With DFT (r2SCAN), we obtain for a (11-20) film of LiCrSe2 (about 7 Å thick ({110} on the underlying cubic axes), with Na for the outermost Li) an ionization potential of 4.27 eV.

Calculations on a (1 1 0) slab of tetragonal Fe₃Co₂Ni₃ [P4mm] (8.6 Å thick layer) with DFT (PBEsol) yield a density of states within about 0.2 eV of the Fermi level of 1.119 states/eV per atom, a spin polarisation near the Fermi level of -58.79 % and a largest spin moment on one atom of 2.977 μB.

With DFT (PBEsol), we obtain for a Fe_Pt center in orthorhombic HfIrPtNi [Pmmm] (1 of 8 replaced) a density of states within about 0.4 eV of the Fermi level of 0.659 states/eV per atom, a spin polarisation near the Fermi level of -13.43 %, a net spin moment of the cell of 4.765 μB and a largest spin moment on one atom of 2.383 μB.

Calculations on a (1 1 0) slab of tetragonal FrInO₂ [I-42d] (20.2 Å thick layer) with hybrid DFT (HSE06) yield a calculated smallest direct gap of 2.778 eV.

Calculations on a S_F center in elpasolite Rb₂NaTiF₆ (1 of 24 replaced) with DFT (r2SCAN) (remark: doubtful) yield a spin polarisation near the Fermi level of 41.77 %.

With DFT (PBEsol), we obtain for a neutral Al-on-Nb antisite in NbMoAlC [P63mc] (32-atom cell, from the pure elements) a formation energy of 1.54 eV.

With DFT (PBEsol), we obtain for a (010)-oriented film of MgCdHgS₃ (~8 Å slab cut parallel to the {100} planes of the tetragonal parent structure) a calculated smallest direct gap of 1.538 eV.

With hybrid DFT (HSE06), we obtain for a N_S center (site 2 of 3) in monoclinic Sn₄Ge₄S₃Se₅ [Pm] (1 of 6 replaced) (remark: doubtful: it includes the strain energy of another functional's geometry) a substitution energy of 2.59 eV.

Calculations on O substituting for N (next to 3 Mo and 3 W) in TaW2MoN4 [P-6m2] (1 in 16) with DFT (PBEsol) yield a density of states within about 0.4 eV of the Fermi level of 0.341 states/eV per atom.

With WC, we obtain for cubic LiLaPtSn [F-43m] a calculated widest gap near the Fermi level of 0.642 eV and a calculated gap between filled and empty levels of 0.642 eV.

Calculations on a (1 0 1) slab of tetragonal PtTe [P4₂/mmc] (13.6 Å thick layer) with DFT (PBEsol) yield a work function of 4.78 eV.

Calculations on a (11-20) slab of rhombohedral CoNi₂Cu [R-3m] (4.9 Å thick layer) with DFT (PBEsol) yield a work function of 4.54 eV.

With hybrid DFT (HSE06), we obtain for tetragonal YCu₂Ga₂ [P4/nmm] (remark: doubtful: it includes the strain energy of another functional's geometry) a formation energy of -0.48 eV/atom.

With HSEsol, we obtain for a (1 1 0) slab of eta-Mn₃N₂ (4.0 Å thick layer) (remark: not the ground state) a density of states within about 0.2 eV of the Fermi level of 0.207 states/eV per atom, a spin polarisation near the Fermi level of 99.97 % and a largest spin moment on one atom of 3.935 μB.

With hybrid DFT (HSE06), we obtain for triclinic BaAg₂SiSTe₃ [P1] a calculated widest gap near the Fermi level of 1.175 eV and a calculated gap between filled and empty levels of 1.175 eV.

Calculations on trigonal Fr₄K₂I₅Cl [P-3m1] with PET-MAD-S 1.6 (machine-learned potential) yield an elastic constant C44 of 7.47 GPa, a highest zone-centre vibration of the computed cell of 128.0 cm⁻¹, an energy of mixing from Fr2KI3 and Fr2KCl3 in the P-3m1 structure of 8.017 meV/atom, a Poisson's ratio (Hill average) of 0.297, a longitudinal speed of sound in a polycrystal of 1.935 km/s and a transverse speed of sound in a polycrystal of 1.040 km/s.